## WPd<sub>2</sub> (I4/mmm)
optB86b-vdW results
D(E) averaged from about 0.2 eV below to about 0.2 eV above E<sub>F</sub>: 0.717 states/eV per atom
avg. Fermi velocity v<sub>F</sub>: 1.899 10⁵ m/s